ZrWO4 (zirconium tungsten oxide) (I41/amd)
functional: r2SCAN+U
net magnetic moment: 0.33 μB/atom

Tc (P63/mmc)
functional: DFT-r2SCAN
net magnetic moment: 0.00 μB/atom